First-principles data

With r²SCAN, we obtain for CdAg2GeO4(110) surface (space group I-4, tetragonal) (terminated by half a plane of AgCd, with O and O beneath) a directionally averaged tensile surface stress of 0.7 N/m. Calculations on Pt3Ge(110) surface (space group I4/mcm, tetragonal) (Pt-terminated, with 2 Pt beneath) with r²SCAN yield a work function φ of 5.5 eV. With r²SCAN+rVV10 with HSE06 band edges, we obtain for a Sn antisite on the Pa site (SnPa) in Sn2PaK3S6 (space group C2/m, monoclinic) a (0/-) defect level above the top of the valence band of 0.02 eV and a (0/-) defect level below the bottom of the conduction band of 2.04 eV. Calculations on a native Te interstitial (Te_i) in LaSb3Te6 (space group P21/m, monoclinic) with HSE06 (remark: further charges may be stable) yield a (2+/0) defect level above the top of the valence band of 0.10 eV and a (2+/0) defect level below the bottom of the conduction band of 0.73 eV.